First-principles data

- reaction Al(hfac)(CH3)* → Al(CH3)* + hfac* on Al/Cu-terminated η2-CuAl(001) (axes b < c < a), hfac: hexafluoroacetylacetonate: rev-vdW-DF2 (remark: a lower path, on which other bonds change too, may exist) Al-O bond length in the transition state (breaking bond) 3.62 Å, rigid-slab imaginary frequency at the first-order saddle point, given as a positive number 18 cm^-1, ZPE(TS) − ZPE(reactant state) -0.05 eV